Simulation summary

Calculations on the second intermediate in the aqueous cleavage of the Si-Si bond of SiH3-SiH3 (a cluster model of silicon) by water (6 further explicit waters, in pure water, associative path; at this point: with the bond broken and a new group on the center) with ωB97M-V/SMD//B3LYP-D4 yield an intrinsic atomic orbital charge on the central Si of 1.00 e, an intrinsic atomic orbital charge on the leaving Si of -0.21 e and a Si-O Wiberg bond order (new bond) of 0.74. Calculations on the third intermediate in the aqueous cleavage of the Si-Si bond of SiF3-Si(OH)3 (a cluster model of silicon) by F⁻ (3 further explicit waters, etchant at 1 mol/L, associative path; at this point: with the bond broken and a new group on the center) with ωB97M-V/SMD//B3LYP-D4 yield an intrinsic atomic orbital charge on the central Si of 2.05 e, an intrinsic atomic orbital charge on the leaving Si of 0.84 e and a Si-O Wiberg bond order (new bond) of 0.69. Calculations on intermediate 2 of the NH2O⁻-induced Si-Si bond cleavage of SiH(SiH3)(OH)-SiH3, a cluster model of silicon, in water (3 further explicit waters, etchant at 1 mol/L, associative path; at this point: with the bond broken and a new group on the center) with ωB97M-V/SMD//B3LYP-D4 yield an intrinsic atomic orbital charge on the central Si of 1.20 e and an intrinsic atomic orbital charge on the leaving Si of -0.25 e. Calculations on the second intermediate (Int2) for OH⁻ attack on Si(GeH3)(OH)2-GeH3 (a cluster representing SiGe) leading to Si–Ge bond rupture in water (6 further explicit waters, etchant at 1 mol/L, associative path; at this point: with the bond broken and a new group on the center) with ωB97M-V/SMD//B3LYP-D4 yield an intrinsic atomic orbital charge on the central Si of 1.55 e and an intrinsic atomic orbital charge on the leaving Ge of -0.39 e.